Simulation summary

an N dangling bond (backed by two Si) with added H near the interface of Si3N4 on the polar faces of GaN, 2.5 Å into the amorphous Si3N4 from interface 2, the N face, (000-1), of GaN against Si3N4 | DFT-HSE06 (remark: one site in one model; a lower structure may be missing; a form with H as a separate proton is probably lower; not checked against measurements) | E_b,H (positive if bound) w.r.t. interstitial H 1.8 Å into amorphous Si3N4 at E_F = E_V(GaN): -3.53 eV